KYbSiS4 (P21) by HSEsol (remark: in its own antiferromagnetic order) => net magnetization 0.00 Bohr magnetons per atom